GeP, sheet, both in-plane lattice constants changed by -1% by PBEsol => electron affinity 3.98 eV
In2SbAsSe3Te3, sheet by LDA => electron affinity 5.02 eV